Computed values

## amorphous indium gallium oxide with an atomic In:Ga ratio of 3:1, In atom (bonded to 6 O at 2.13 to 2.36 Å), pristine structure from quench run 2
r2SCAN with semicore states results
remark: such values missed their lab check, which had only other elements; a learned potential made the glass
¹¹⁵In nuclear quadrupole coupling constant (C_Q): 199 MHz

## amorphous In-Ga-Zn oxide (In:Ga:Zn = 2:1:1), In atom (bonded to 5 O at 2.05 to 2.29 Å), defect-free, quenched sample 6
LAK on r2SCAN geometries results
remark: such values missed their lab check, which had only other elements; a learned potential made the glass; the sign means little, as η is near 1
¹¹⁵In nuclear quadrupole coupling constant (C_Q): 227 MHz